Simulation summary

substitutional Al_Ti in the a-Al₂O₃-based stack between TiN(001) electrodes, O excess 5.2 nm⁻² (distance to the outermost electrode plane 2.0 Å, interface 1, neighbours: 5 N, 1 O, sheet density 8.6×10¹³ cm⁻²) was studied in r2SCAN (remark: one site in one model; the defect moves or rebonds away from this site; includes another atom's leaving its site), where its nearest-neighbour distance of the Al atom (Al–O) equals 1.84 Å and its Bader charge on Al equals 2.59 e.